First-principles data

[r2SCAN+SOC] TaWSi4 (space group P4/mmm), (110)-oriented surface, 6.8-Å-thick slab: theoretical band gap Eg = 0.00 eV
[HSE06] Ga3Al2N2SbP2 (space group Cm): theoretical band gap Eg = 0.00 eV